Simulation summary

compound  space group  case  theory  mean distance to the nearest neighbour [Å]  distance between the film's outermost nuclei [Å]  shortest distance between two atoms [Å]
CsScF4(100)  I-4m2  8.1 Å thick  GGA-PBEsol  2.108  6.970  1.939